- amorphous multicomponent oxide with In, Ga and Zn cations in a mole ratio of 1:3:6, O atom (of those within 4 Å) whose 1s level changes most at an O vacancy holding one H (charge -1; with two electrons trapped on metals): HSE06 ΔSCF on r2SCAN geometries (remark: not checked against measurements; a learned potential made the glass; some sites may ionize in a larger cell; some sites aren't minima in HSE06; some sites include a lasting rearrangement of the glass; most sites are probably less stable than at charge +1) 1σ of the O 1s CLS (N = 12 sites) 0.46 eV
- gas-phase ion-pair formation e⁻ + SiF2(NEtMe) → SiF(NEtMe)⁺ + F⁻ + e⁻: PBE0-D3(BJ)//ωB97X-D3(BJ) (remark: not checked against measurements) E_th (thermochemical, 0 K) 9.82 eV
- 3C-carborundum (space group F4̄3m), diffusion of interstitial Ga, path: the lowest for long-range travel, charge +3: HSE06 (remark: a rival form or path lies close; not checked against measurements) minimum eigenvalue of ΔP_ij = P_ij(saddle) − ⟨P_ij(ground state)⟩, averaged over orientations, P being the elastic dipole tensor (positive for expansion) -6.5 eV, middle eigenvalue of ΔP = P_saddle − ⟨P_ground state⟩, with ⟨ ⟩ the average over orientations (positive for lattice expansion) 7.0 eV, max. principal value of the migration dipole tensor, transition state minus orientational average of the ground state (> 0 for expansion) 7.0 eV
- Al₂O₃ layer on the (0001) surface of GaN, Al atom (bonded to 5 O at 1.81 to 1.91 Å; 2.1 Å from the defect's centre; 1.8 Å into the amorphous Al2O3 from the interface at the Ga face (0001) of GaN) at an O vacancy (charge 0; 0.8 Å into the amorphous Al2O3 from the interface at the Ga face (0001) of GaN) in a stack: PBEsol ΔSCF on HSE06 geometries (remark: atoms' shifts narrowly missed their lab check; one small model of the interface; the glass has partly ordered; the frozen core made Al's shifts 12% off in test molecules) Al 2p chemical shift from the average binding energy in the bulk-like region of the amorphous Al₂O₃ in the absence of the defect -0.47 eV, ΔE_init(Al 2p) relative to the mean binding energy inside defect-free a-Al₂O₃ -0.14 eV, final-state shift ΔE_FS(Al 2p) vs. the mean line inside a-Al₂O₃ without the defect -0.33 eV
- In-Zn-O in the amorphous phase (In:Zn at. ratio 1:2), In atom (bonded to 5 O; to 6 O without the defect; 2.42 Å from the defect) at an O vacancy holding one H (charge +1; as H on metal; the missing O was bonded to 2 In and 2 Zn; nearest metals Zn at 2.0 Å, Zn at 2.1 Å, In at 2.1 Å, In at 2.4 Å and Zn at 3.4 Å): r2SCAN (remark: such values missed their lab check, which had only other elements; a learned potential made the glass) indium-115 quadrupolar coupling C_Q -259 MHz, η_Q 0.69
- Co(CO)₃(NO) adsorbed at the bare (100) facet of TiN, coverage 0.86 per nm², intact: r2SCAN+rVV10 (remark: partly dissociated, with a bond stretched by over 18%) net QTAIM charge of the adsorbate -1.90 e, work function shift upon adsorption 1.74 eV
- low-density amorphous InGaZnO₄ (5.24 g/cm³), In atom (bonded to 5 O at 2.01 to 2.30 Å), defect-free, quenched sample 6: LAK on r2SCAN geometries (remark: such values missed their lab check, which had only other elements; a learned potential made the glass) indium-115 quadrupolar coupling C_Q -319 MHz
- interstitial oxygen near the interface of SiO₂ on Si₃N₄, 2.4 Å into the amorphous Si3N4 from interface 1, bonded to 2 Si at charge 0, bonded to 2 Si at charge -2, Fermi level at the VBM of amorphous Si3N4, against O2 molecules: HSE06 (remark: one site in one model; not checked against measurements) defect formation energy in charge state 0 -1.77 eV, defect formation energy in charge state -1 0.60 eV, defect formation energy in charge state -2 2.08 eV
- polar orthorhombic (Pca21) ZrO2 with Y on 12.5% of the cation sites and compensating vacancies on 3.12% of the O sites, with the dopants filling adjacent cation planes in turn, normal to the polar phase's c axis, stress-free, Zr28Y4O62 cell, uniform polarization reversal through the tetragonal structure: HSE06 on r2SCAN+rVV10 geometries (remark: not checked against measurements; the polar phase is strongly distorted; the reversed state isn't stable) ΔE‡ to reach the t phase 3.6 meV per formula unit
- gas-phase dissociative electron attachment e⁻ + Hf(tBu)(OMe)3 → Hf(OMe)3 + tBu⁻: B2GP-PLYP-D3(BJ)//ωB97X-D3(BJ) (remark: not checked against measurements) E_th (thermochemical, 0 K) 3.10 eV
- Ti3Al (space group P63/mmc), randomly placed Al atoms on Ti sites, 6.2 per 100 lattice sites, or 8% of the Ti sites: r2SCAN on PBEsol geometries rough proportion of the projected density of states (PDOS) at the Fermi energy due to titanium 99 %, rough proportion of the projected density of states (PDOS) at the Fermi energy due to aluminum 1 %
- gaseous Fe(CO)4(CNMe), name: tetracarbonyl(methyl isocyanide)iron: r2SCAN-D4//ωB97X-D3(BJ) (remark: not checked against measurements) vertical photodetachment energy of the anion (loosely associated fragments) 3.54 eV
- a-In-Ga-O (In:Ga = 2:1) containing an Cl_i defect, charge -1, as a chloride ion, with Cl bonded to In at 2.54 Å, In at 2.66 Å, In at 2.68 Å: r2SCAN (remark: a learned potential made the glass) harmonic frequency of the defect's highest localized mode with the host clamped 294 1/cm, QTAIM charge of that Cl atom -0.65 e
- antipolar orthorhombic (Pbca) ZrO2 with Y on 6.25% of the cation sites and compensating vacancies on 1.56% of the O sites, clamped to the polar phase's (111) plane at +1% biaxial strain, in its own lowest orientation, one quasi-random Zr30Y2O63 cell: r2SCAN+rVV10 (remark: not checked against measurements) smallest pseudocubic lattice constant 5.076 Å, intermediate axis length of the pseudocubic unit cell 5.133 Å, long-axis lattice parameter of the pseudocubic cell 5.289 Å
- zinc blende SiGe, Vac_Si–B_Si center, an ordered alloy, charge 0, spin 1/2, about Cs symmetry, nucleus: Si with 4 Ge at 2.41 Å, 6.1 Å from the atom with the most spin: DD-PBE0 on HSE06 geometries (remark: the isotropic part lacks core polarization) A_iso(²⁹Si) -10.4 MHz, axial component b of the ²⁹Si hyperfine tensor (A∥ = a + 2b) -1.71 MHz
- (001)-oriented polar orthorhombic HfO₂ (space group Pca2_1) between short-circuited zirconium-terminated ZrN(111) electrodes, 8 cation planes thick, rock-salt ZrN strained to fit the film, abrupt single-domain model, polarization counted from cubic fluorite: r2SCAN+rVV10 (remark: not checked against measurements) lower principal value of the electrode's lattice-mismatch strain when fitted to the film (positive if stretched) -6.9 %, higher principal misfit strain in the electrode fitted to the film (+ tensile, − compressive) 3.2 %
- the gas-phase reaction AlH2F → AlH2 + F: r2SCAN-D4//PBE0-D3(BJ) (remark: not checked against measurements) reaction enthalpy for bond cleavage at 298 K 646.9 kJ mol⁻¹
- Br substituting for one Mo atom in the first layer of the Mo(110) surface, Br relaxes off the site: BEEF-vdW on rescaled rev-vdW-DF2 geometries (remark: the same calculation in rev-vdW-DF2 missed its lab check on pure metals) substitution energy of Br for Mo (Br referenced to gas-phase HBr minus ½ H₂, Mo to solid Mo) -1.16 eV, solute segregation energy (zero at the corresponding site 4.4 Å deep, negative where this site is more stable) -4.92 eV
- quartz (silicon(IV) oxide) (space group P3₂21), Naᵢ–B_Si center, charge +1, C1 symmetry, local vibrational mode: the highest of 4: RPBE at r2SCAN's lattice (remark: its lab check passed, but had no case like this) harmonic frequency 1358 1/cm
- ruthenium monosilicide (space group Pm3̄m), freestanding 0.82-nm-thick (110)-oriented thin film, 4 atomic layers, 300 K, current along [1-10]: r2SCAN (remark: not checked against measurements) ballistic Landauer conductance per width 6.65 G₀/nm, area-specific ballistic conductance G_bal/A 0.625 ×10¹⁵ S/m², (G_bal/A)/(G_bal/A)_bulk 1.45, σ/σ_bulk in the constant relaxation time approximation with τ = τ_bulk 0.862
- amorphous MoO₃, OH coverage 4.1 nm⁻² (native MoOx model), reaction Ru(dmpd)2 → C14H21Ru* + H* (by C-H scission; Ru(dmpd)2 = bis(2,4-dimethylpentadienyl)ruthenium), 1.46 nm² cell: rev-vdW-DF2//r2SCAN+rVV10 (remark: r2SCAN+rVV10 missed its lab check on barriers; from a constrained structure, not a true saddle; its electronic state is in doubt; one patch of a glass that a learned potential made) transition-state energy relative to the separated reactants 0.29 eV
- In-Ga-O in the amorphous phase (In:Ga at. ratio 1:1), hydroxyl's O at an O vacancy holding two H (charge +2): HSE06 ΔSCF on r2SCAN geometries (remark: a learned potential made the glass; some sites aren't minima in HSE06) 1σ of the O 1s CLS (N = 4 sites) 0.13 eV
- sphalerite-type Al₀.₇₅Sc₀.₂₅N with Lu occupying 4.17% of the cation sublattice, stress-free, one quasi-random Al34Sc12Lu2N48 cell: r2SCAN+rVV10 (remark: not checked against measurements) a lattice parameter 4.520 Å
- OH adsorbed on β-Si3N4(0001) with 6.0 OH and 6.0 NH per nm², coverage 0.67 per nm², reacted: OH2 (with H from the surface, unbound): rev-vdW-DF2//r2SCAN+rVV10 (remark: not checked against measurements; the surface is metastable, as it has a lower form; other products may be lower) reactive adsorption energy E_ads vs. gas-phase adsorbate (more negative = stronger binding) -1.60 eV
- reaction Al(C2H5)2(Cp)* → Al(C2H5)(Cp)* + C2H5* on Al/Ni-terminated NiAl(110): harmonic transition-state theory on r2SCAN+rVV10//rev-vdW-DF2 (remark: the same calculation in rev-vdW-DF2 missed its lab check on barriers) log10 of the forward rate constant in s⁻¹ at 200 °C 6.5, log10 of the forward rate constant in s⁻¹ at 300 °C 7.6, log10 of the forward rate constant in s⁻¹ at 400 °C 8.5, base-10 logarithm of the per-site reverse rate constant in s⁻¹ at 300 °C and unit coverages 9.4, log10 of the reactive sticking coefficient at 300 °C 0.0
- B-O bond cleavage in [B(OH)₃-OH]⁻ by HF in aqueous solution, 3 further explicit waters, etchant at 1 mol/L, dissociative path: LC-ωPBE-D3(BJ)/SMD//B3LYP-D4 (remark: this method missed its lab check; the change with temperature is unreliable) common logarithm of the transition-state theory (TST) rate per bond per second in 1 molar etchant at 80 °C 8.6
- [In(H₂O)₆]^3+ + C₇H₅O₂^- <=> [In(C₇H₅O₂)(H₂O)₅]^2+ + H₂O (aqueous), ligand, in any protonation state: benzoate: ωB97M-V/SMD//B3LYP-D4 with no outer waters (remark: this method missed its lab check; the method's mean absolute error on like measurements is 8.1 log units) lg K for complex formation at 25 °C 12.0, ΔG°_rxn(25 °C) -68.5 kJ mol⁻¹
- bare (0001)-oriented Ru, band of the rock of CH3 bonded to three Ru (the lower in wavenumber of 2 such; one mode per cell) at the reacting site before the step Me* + H* → CH4 (earlier: CH4 dissociates at a bond to H), 1.0 nm² cell: rev-vdW-DF2 (remark: not checked against measurements) absolute IR intensity A per cell (E-field perpendicular to the surface) 0.1 km/mol
- substitutional F at the Ru site 4.2 Å below the Al/Ru-terminated RuAl(110) surface, F relaxes off the site: rev-vdW-DF2 signed vertical distance of F above the clean slab's top atoms -5.10 Å, off-centre displacement of the fluorine atom 0.88 Å, F–Al NN distance 1.99 Å, atoms-in-molecules (AIM) charge of fluorine -0.95 e, maximum host-atom displacement 0.07 Å
- bare monoclinic WO₃(001) substrate, ordered monolayer of the carboxylic acid C9H18O2 (R-COOH → RCOO* + H*, R = octyl, H* on a surface anion): rev-vdW-DF2 (remark: not checked against measurements; a small difference, which magnifies errors; at one density or more, protons moved, so the layer isn't quite the equation's product) ΔE_rxn per additional molecule for a coverage change from 1.84 to 3.69 nm⁻² (exothermic if negative) -2.0 eV
- cyclopentadienyl transfer from adsorbed Al(CH₃CH(CH₂)CH₃)(Cp) to the Al/Ir-terminated IrAl(110) surface to leave adsorbed Al(CH₃CH(CH₂)CH₃): optB88-vdW//rev-vdW-DF2 (remark: the same calculation in rev-vdW-DF2 missed its lab check; the saddle is mainly another motion than the bond's breaking) activation energy (E_a) relative to the adsorbed reactant state 0.75 eV
- aqueous-phase reaction of HF, aided by H₃O⁺, with the silicon nitride model compound Si(NH₂)F₂-NHSiH₃ to break the Si–N bond, 3 further explicit waters, etchant at 1 mol/L, its parts already together, associative path: PBE0-D3(BJ)/SMD//B3LYP-D4 (remark: this method missed its lab check) G_rel of the 3rd intermediate (adduct, T = 25 °C, zero at isolated reactants) -45.9 kJ mol⁻¹, Gibbs energy of the fourth transition state relative to the separated reactants (Si-F forms and 2 H transfers, 25 °C) -18.1 kJ/mol, Gibbs free energy change from the separated reactants to the fourth intermediate (an adduct) at 25 °C -87.2 kJ mol⁻¹, ΔG of TS5 (Si–N cleavage) vs. separated reactants at 25 °C -44.6 kJ mol⁻¹, free energy of the product complex with respect to the isolated reactants at 25 °C -102.6 kJ mol⁻¹